According to r2SCAN+rVV10, MgSiF6·6H2O (#14) has a conduction-band density-of-states effective mass of 0.57 m_0, a Nc at room temperature of 1.1e+19 cm⁻³, an energy separation to the next conduction band of 1.59 eV, a hole effective mass mp* of 18 m_0, a mdh* of 17 m_0 and an effective density of states for holes at room temperature of 1.7e+21 cm⁻³.
At the r²SCAN level, CuPrS2 (#14) shows a conduction-band density-of-states effective mass of 0.52 m_0, a Nc at room temperature of 9.5e+18 cm⁻³, an energy separation to the next conduction band of 0.82 eV, a hole effective mass mp* of 0.71 m_0, a mdh* of 0.92 m_0 and an effective density of states for holes at room temperature of 2.2e+19 cm⁻³.
At the r²SCAN level, barium squarate (#140) shows a conduction-band density-of-states effective mass of 9.4 m_0, a Nc at room temperature of 7.2e+20 cm⁻³, an energy separation to the next conduction band of 0.00 eV, a hole effective mass mp* of 2.9 m_0, a mdh* of 7.3 m_0 and an effective density of states for holes at room temperature of 4.9e+20 cm⁻³.
At the r2SCAN+rVV10 level, C5H2N4 (Pca21) shows a conduction-band density-of-states effective mass of 7.8 m_0, a Nc at room temperature of 5.5e+20 cm⁻³, an energy separation to the next conduction band of 0.00 eV, a hole effective mass mp* of 3.4 m_0, a mdh* of 3.6 m_0 and an effective density of states for holes at room temperature of 1.7e+20 cm⁻³.
According to r2SCAN+rVV10, Se2SnSr (#166) has a conduction-band density-of-states effective mass of 0.28 m_0, a Nc at room temperature of 3.8e+18 cm⁻³, an energy separation to the next conduction band of 1.09 eV, a hole effective mass mp* of 0.39 m_0, a mdh* of 0.36 m_0 and an effective density of states for holes at room temperature of 5.4e+18 cm⁻³.
At the r²SCAN level, RbPbTaO4 (P21/m) shows a conduction-band density-of-states effective mass of 3.6 m_0, a Nc at room temperature of 1.7e+20 cm⁻³, an energy separation to the next conduction band of 0.32 eV, a hole effective mass mp* of 4.0 m_0, a mdh* of 6.4 m_0 and an effective density of states for holes at room temperature of 4.1e+20 cm⁻³.
According to r2SCAN+U, Cr3MnO24P6 (#1) has a conduction-band density-of-states effective mass of 6.1 m_0, a Nc at room temperature of 3.8e+20 cm⁻³, a spacing of the two lowest conduction bands in the spin channel of the CBM of 0.01 eV, an energy distance to the bottom of the conduction band of opposite spin of 1.85 eV, a hole effective mass mp* of 8.5 m_0 and a mdh* of 5.5 m_0.
According to r2SCAN+rVV10, K2OsCOBr5 (Pnma) has a conduction-band density-of-states effective mass of 18 m_0, a Nc at room temperature of 1.9e+21 cm⁻³, a spacing of the two lowest conduction bands in the spin channel of the CBM of 0.00 eV, a hole effective mass mp* of 3.3 m_0, a mdh* of 6.2 m_0 and an effective density of states for holes at room temperature of 3.9e+20 cm⁻³.